Calculated properties

compound; symmetry; case; theory; maximum S²σ/τ at 300 K [×10¹⁰ W/(m K² s)]; maximum S²σ/τ at 600 K [×10¹⁰ W/(m K² s)]; maximum S²σ/τ at 900 K [×10¹⁰ W/(m K² s)]
tetragonal Ag₂MgTiSe₄ (silver magnesium titanium selenide); I4̄; hole transport; HSE06 + SOC; 16; 33; 40